{"formula": "β-Si3N4(0001) with NH2 and NH coverages of 6.0 and 6.0 nm⁻²", "case": "band of the Si-N stretch of NH2 bonded to Si (mixed with the motion of the slab's own bonds; the lower in wavenumber of 2 such; one mode per cell) at the reacting site before the step N-H* + N-Hf(NH2)3* → (N)2Hf(NH2)2* + NH3 (earlier: HfCl4 binds at N-H and loses Cl as HCl, then NH3 replaces the grafted group's Cl with NH2, releasing HCl (three times)), 1.5 nm² cell", "xc": "r²SCAN+rVV10", "remark": "not checked against measurements", "infrared intensity (per cell, field normal to the surface) [km/mol]": 0.2}
{"formula": "unsupported 6-cation-layer Hf0.5Zr0.5O2 (001) slab cleaved from the monoclinic P21/c phase", "case": "Hf and Zr in alternate planes, 2×1 cell, bare, doped with 2 N for O and 1 O vacancy per 53 Å² cell, dopants in the middle layers", "xc": "LDA on r²SCAN+rVV10 geometries", "remark": "not checked against measurements; the doped film is only metastable", "solution energy (taking up NH3 and giving off H2O) [eV per N]": 3.148}
{"formula": "bare amorphous-InGaZnO4 surface", "case": "band of the symmetric C-H stretch of CH3 bonded to two Zn (one mode per cell) at the reacting site after the step AlMe2* → AlMe* + Me* (earlier: AlMe3 monomer dissociates at its bond to Me), 1.2 nm² cell", "xc": "PBEsol", "remark": "not checked against measurements; one small patch, and a learned potential made the glass; the product may have lower forms", "infrared intensity (per cell, field normal to the surface) [km/mol]": 0.0}
{"formula": "V,N-codoped polar orthorhombic ZrO2 (Pca2₁) with V on 6.25% of cation sites and N on 3.12% of anion sites", "case": "stress-free, one quasi-random Zr30V2O62N2 cell, single domain, axis 1 the long one and 3 along the polarization as counted from fluorite", "xc": "r²SCAN", "remark": "not checked against measurements", "piezoelectric constant e31 [C/m²]": -2.68, "piezoelectric constant e32 [C/m²]": -2.13, "piezoelectric constant e15 [C/m²]": -0.49, "piezoelectric constant e24 [C/m²]": 0.75}
{"formula": "the aqueous cleavage of the Ge-Si bond of GeH2(SiH3)-SiH3 (a cluster model of SiGe) by water", "case": "1 further explicit water, in pure water, direct path with no adduct", "xc": "ωB97M-V/C-PCM//B3LYP-D4", "remark": "this method missed its lab check; ωB97M-V's barriers for Ge and SiGe are far above those from measured etch rates", "Gibbs energy barrier at 25 °C (largest rise from the reactants or any minimum reached first) [kJ/mol]": 210.1, "log10 of the Eyring rate per bond in s⁻¹ (25 °C, in pure water)": -24.0}
{"formula": "reaction Rh(EtCp)(cod)* → Rh(EtCp)* + cod* on Rh(211) precovered with 11.2 H per nm²", "case": "1.78 nm² cell, cod: 1,5-cyclooctadiene", "xc": "RPBE//rev-vdW-DF2", "remark": "the barrier may be too high, as the path starts above the reactants' lowest state; a lower path, on which other bonds change too, may exist; DFT didn't follow the whole path", "energy of the transition state relative to the gas-phase reactant [eV]": 3.00}
{"formula": "MgZnO2 (Pmc21) with H replacing 6.25% of the O atoms, i.e. 2.6×10²¹ H atoms per cm³", "case": "ordered alloy, periodic array of neutral dopants, site beside 2 Mg and 2 Zn, at the undoped r2SCAN lattice, a competing form, moved to the site beside 2 Mg and 2 Zn, site symmetry m", "xc": "r²SCAN", "remark": "not checked against measurements", "energy relative to the preferred form with site symmetry m [eV]": 0.07, "mean nearest-neighbor distance of H [Å]": 2.045, "shortest nearest-neighbor distance of H [Å]": 1.887, "longest nearest-neighbor distance of H [Å]": 2.128, "displacement of H from the lattice site [Å]": 0.14}
{"formula": "non-crystalline In–Ga–Zn oxide with [In]:[Ga]:[Zn] = 1:2:1", "case": "O atom (bonded to 1 Ga and 3 Zn; 2.47 Å from the defect) at interstitial H (charge -1; as H on metal; nearest metals Zn at 1.7 Å, Ga at 1.9 Å, Zn at 2.4 Å, Ga at 2.5 Å and In at 3.4 Å)", "xc": "HSE06 on r²SCAN geometries", "remark": "such values missed their lab check; a learned potential made the glass; usually not the lowest form at this charge; the sign means little, as η is near 1", "quadrupole coupling C_Q of ¹⁷O [MHz]": -1.91}
{"formula": "ZB indium phosphide", "case": "P-P pair (P_In–P_In), charge -2, C1 symmetry", "xc": "RPBE at r²SCAN's lattice", "remark": "further local modes may be missing", "mean distance from P to 3 P neighbours (for one of the defect's two P, 64-site cell, one k-point) [Å]": 2.196, "mean distance from P to 2 P neighbours (for the other of the defect's two P, 64-site cell, one k-point) [Å]": 2.203}
{"formula": "rutile tin dioxide", "sg": "P42/mnm, tetragonal", "case": "Pt at the Sn position (Pt_Sn), charge +1, spin 1/2, about D2h symmetry, nucleus: Sn with 6 O at 2.06 to 2.07 Å, 4.77 Å from the atom with the most spin, mean of 4 alike", "xc": "r²SCAN on HSE06 geometries", "remark": "the isotropic part lacks core polarization", "isotropic ¹¹⁹Sn hyperfine coupling a [MHz]": 4.13, "axial ¹¹⁹Sn hyperfine coupling b (A∥ = a + 2b) [MHz]": -0.34}
{"formula": "a-InGaO (In:Ga = 2:1)", "case": "In atom (bonded to 6 O at 2.07 to 2.37 Å), defect-free, quenched sample 8", "xc": "HSE06 on r²SCAN geometries", "remark": "such values missed their lab check, which had only other elements; a learned potential made the glass", "quadrupole coupling C_Q of ¹¹⁵In [MHz]": -208}
{"formula": "Ru(η5-C5H5)2 adsorbed on clean Ru(10-10)", "case": "coverage 1.09 per nm², intact", "xc": "r²SCAN+rVV10", "remark": "at best metastable, as a reacted form is lower in r2SCAN+rVV10", "net Bader charge on the adsorbate [e]": -0.04, "work function change on adsorption [eV]": -1.25}
{"formula": "Mn substituting for Al at the coincidence interface of RuAl(110) with Ti(0001)", "case": "one solute atom per 1.26 nm², matched at 10:18 surface cells, rotated by 5.3°, Ti strained by -2.2% and -4.2%", "xc": "PBEsol", "remark": "not checked against measurements; an idealized interface, with no sites tried inside the Ti; a lower structure may exist; a lower, rearranged form isn't counted", "segregation energy from a substitutional site in bulk RuAl (negative if bound) (most stable site) [eV]": 0.02}
{"formula": "adsorbed AlI3 on Al3Sc(111) (mixed Al/Sc termination, N(CH3)2 precoverage 4.3 nm⁻²)", "case": "1.16 nm² cell", "xc": "RPBE//rev-vdW-DF2", "remark": "the same calculation in rev-vdW-DF2 missed its lab check on clean surfaces; an adsorbed state may be short-lived", "adsorption energy (negative if bound) [eV]": 0.52}
{"formula": "surface reaction Ir(acac)3(ads) → Ir(acac)2(ads) + acac(ads) on Ir(211) at an initial H coverage of 5.5 nm⁻²", "case": "1.82 nm² cell, acac: acetylacetonate", "xc": "RPBE//rev-vdW-DF2", "remark": "any barrier to entering the layer is left out; DFT didn't follow the whole path", "energy of the transition state relative to the gas-phase reactant [eV]": 2.64}
{"formula": "the reaction RhF6* → RhF5* + F* on Si-terminated MnP-type RhSi(011) (axes b < a < c) precovered with 7.6 Cl per nm²", "case": "1.58 nm² cell", "xc": "r²SCAN+rVV10//rev-vdW-DF2", "remark": "the same calculation in rev-vdW-DF2 missed its lab check on clean surfaces' barriers; the layer rearranges into a higher form than its reference, and a lower one may exist; an adsorbed state may be short-lived; it may split as it lands", "activation barrier from the adsorbed reactant [eV]": 0.19}
{"formula": "the reaction Si3H8* + F* → SiH3SiH2SiH2* + HF* on Si-terminated tetragonal MoSi2(112) precovered with 14.5 F per nm²", "case": "1.24 nm² cell", "xc": "harmonic transition-state theory on optB88-vdW//rev-vdW-DF2", "remark": "the same calculation in rev-vdW-DF2 missed its lab check on clean surfaces' barriers; the surface itself rearranges; the layer rearranges into a lower form than its reference; the layer has a lower arrangement that the search missed; the barrier may be far too high, as the path may not begin at the reactant's lowest pose; the layer rearranges into a higher form than its reference, and a lower one may exist; may include a further rebuilding of the surface", "log10 of the forward rate constant in s⁻¹ (200 °C, per site at unit coverages)": -23.2, "log10 of the forward rate constant in s⁻¹ (300 °C, per site at unit coverages)": -17.0, "log10 of the forward rate constant in s⁻¹ (400 °C, per site at unit coverages)": -12.7}
{"formula": "AlN(0001) surface with NH2 on 75 % of the outermost Al atoms and NH3 on the remaining 25 %", "case": "recoil ejection of H from the surface, kick along the outward normal to the H atom, which has 1 H-N bond to the surface and is outermost, 1.00 nm² cell at 0 K, one trajectory after a recoil of 5.737 eV", "xc": "r²SCAN molecular dynamics", "gain in potential energy (at 1.71 fs) [eV]": 1.60, "gain in potential energy (at 3.93 fs) [eV]": 3.67, "gain in potential energy (at 7.95 fs) [eV]": 4.68, "gain in potential energy (at 14.23 fs) [eV]": 4.94, "gain in potential energy (at 21.11 fs) [eV]": 5.08, "gain in potential energy (at 28.25 fs) [eV]": 5.08}
{"formula": "AlMe2(OiPr) adsorbed on hydroxylated monoclinic HfO2(001), with 7.6 bridging OH per nm²", "case": "coverage 0.95 per nm², intact", "xc": "r²SCAN+rVV10", "net Bader charge on the adsorbate [e]": 0.10, "vacuum level shift on adsorption [eV]": -0.21}
{"formula": "a-GaZnO (Ga:Zn = 1:2)", "case": "O atom (bonded to 2 Ga and 2 Zn; 2.65 Å from the defect) at an O vacancy with one H 2.1 Å away (charge +1; as H on metal; the missing O was bonded to 3 Ga; the metals nearest to the vacant site are Ga at 1.9 Å, Ga at 2.2 Å, Ga at 2.4 Å, Zn at 2.6 Å and Zn at 2.7 Å)", "xc": "HSE06 on r²SCAN geometries", "remark": "such values missed their lab check; a learned potential made the glass", "quadrupole coupling C_Q of ¹⁷O [MHz]": -2.37}
{"formula": "C", "sg": "Fd-3m", "case": "Mg on C's site next to Sn on C's site, in its lowest form at each charge", "xc": "r²SCAN", "transition level above valence band (0/-1) [eV]": 4.12, "pressure coefficient of the transition level's height above the valence band (0/-1) [meV/GPa]": 10, "pressure coefficient of the transition level's depth below the conduction band (0/-1) [meV/GPa]": -5}
{"formula": "rhombohedral perovskite lanthanum aluminate", "case": "N-Ca pair (N_O–Ca_La), in its lowest form at each charge", "xc": "DD-r²SCAN", "remark": "rough, as the host's stress is far from linear; depends on the cell's size; not checked against measurements", "relaxation volume (charge +4, Fermi level at the valence band top) [Å³]": 12.2, "relaxation volume (charge +4, Fermi level at the conduction band bottom) [Å³]": 6.9, "slope of the formation energy with tensile biaxial strain in the (001) plane (charge +4, Fermi level at the valence band top) [meV/%]": -232, "slope of the formation energy with tensile strain under uniaxial stress along [100] (charge +4, Fermi level at the valence band top, minimum over orientations) [meV/%]": -161, "slope of the formation energy with tensile strain under uniaxial stress along [100] (charge +4, Fermi level at the valence band top, maximum over orientations) [meV/%]": 127}
{"formula": "Mo(110) with a terrace I density of 0.9 per nm²", "case": "etch step *MoI + *I → MoI2(g) (the Mo is an adatom, and takes I from the terrace), 1.12 nm² cell", "xc": "RPBE//r²SCAN+rVV10", "remark": "not checked against measurements", "reaction energy (to the adsorbed products, before desorption) [eV]": 0.17}
{"formula": "Ni(CH2CHCH2)2* scission to Ni(CH2CHCH2)(CH2CHCH)* + H* on Si-terminated NiSi2 (111) precovered by 7.8 H nm⁻²", "case": "1.15 nm² cell", "xc": "harmonic transition-state theory on RPBE//rev-vdW-DF2", "remark": "the barrier may be too high, as the path starts above the reactants' lowest state; the layer rearranges into a higher form than its reference, and a lower one may exist; may be too fast, as any rise to the separated fragments isn't counted", "log10 of the reaction probability per collision from the gas (300 °C, if the layer doesn't block it)": -21.3}